formula & space group & system & experimental value & functional & calculated band gap [eV] \\
\hline
Bi2CdK4 & R-3m & - & - & DFT-HSE06 & 0.87 \\
AsMg2PSr & P3m1 & - & - & WC & 1.28 \\
NbTiGe & I4/mmm & on the lattice of HfTiGe & - & r2SCAN+rVV10 & 0.00 \\
CaO & P42/mnm & - & CaO (Fm-3m): band gap 6.9 eV (direct, from optical data) & r2SCAN+SOC & 3.50 \\
CdI2-type HfS2 & - & - & band gap 1.9 eV & HSE06+D3(BJ) & 1.85 \\
Ge3Si & P-4m2 & at 4 GPa & - & DFT-HSE06 & 0.99 \\
Al4CoCu2Ir & Cmm2 & - & - & DFT-PBEsol & 0.00 \\
AlBN4Sc2 & P3m1 & - & - & TASK & 3.41 \\
BeCdSSe & P3m1 & - & - & WC & 1.00 \\
As3GaIn3Sb & P3m1 & - & - & DFT-HSE06 & 0.00 \\
CdMgO2 & R3m & - & - & TASK & 2.12 \\
AsCuGaZn4 & P4/mmm & - & - & DFT-HSE06 & 0.00 \\
LiYSe2 & P4/mmm & - & - & B3LYP & 1.46 \\
N6Zn & C2 & +2% uniaxial strain along [100] & - & DD-RSH-CAM & 6.97 \\
Cl4HgTi2 & C2/m & at 1 GPa & - & rVV10 & 0.22 \\
AlPd2Zr & Immm & - & AlPd2Zr (Heusler, Fm-3m): band gap 0 eV (a metal, no gap) & DFT-HSE06 & 0.00 \\